Computed values

formula; symmetry; method; result
RuRhSn4; I4/mcm; r2SCAN meta-GGA; "4d-projected local density of states at the Fermi level per eV per ruthenium atom 0.66; 4d-projected local density of states at the Fermi level per eV per rhodium atom 0.50; 5s-projected local density of states at the Fermi level per eV per tin atom 0.063; 5p-projected local density of states at the Fermi level per eV per tin atom 0.27"
Dy5Tl3; I4/mcm; r2SCAN meta-GGA; "5d-projected local density of states at the Fermi level per eV per dysprosium atom 0.66; 6s-projected local density of states at the Fermi level per eV per thallium atom 0.013; 6p-projected local density of states at the Fermi level per eV per thallium atom 0.22"
Ca2Ag4InSn3; P-4m2; r2SCAN meta-GGA; "3d-projected local density of states at the Fermi level per eV per calcium atom 0.36; 4d-projected local density of states at the Fermi level per eV per silver atom 0.082; 5s-projected local density of states at the Fermi level per eV per indium atom 0.091; 5p-projected local density of states at the Fermi level per eV per indium atom 0.43; 5s-projected local density of states at the Fermi level per eV per tin atom 0.040; 5p-projected local density of states at the Fermi level per eV per tin atom 0.71"
La2Cu3Ga; Imm2; r2SCAN meta-GGA; "5d-projected local density of states at the Fermi level per eV per lanthanum atom 1.09; 4f-projected local density of states at the Fermi level per eV per lanthanum atom 0.11; 3d-projected local density of states at the Fermi level per eV per copper atom 0.10; 4s-projected local density of states at the Fermi level per eV per gallium atom 0.030; 4p-projected local density of states at the Fermi level per eV per gallium atom 0.89"